{"formula": "bare Rh(111)", "case": "surface Rh atom (bonded to 9 Rh, and to C of the adsorbate; 0.1 Å above the adsorbate-free surface's top heavy atom; one of 5 alike) beside the adsorbed product of the step Ru(dmbd)(CO)3 → Ru(dmbd)(CO)2* + CO* (dmbd = 2,3-dimethylbutadiene), coverage 1.01 per nm²", "xc": "RPBE ΔSCF on r2SCAN+rVV10 geometries", "remark": "its lab check passed, but had no case like this; the product may have lower forms", "Rh 3d5/2 binding energy (referenced to the Fermi level, calibrated to one measured line) [eV]": 306.91, "ΔE_B(Rh 3d5/2) relative to the substrate line [eV]": -0.31}